We ran r²SCAN+U on FeAsO3 in Pnma and found that its V/N is 10.9 Å^3/atom.

We ran r2SCAN on FePd2 in P-3m1 and found that its compression modulus is 176 GPa.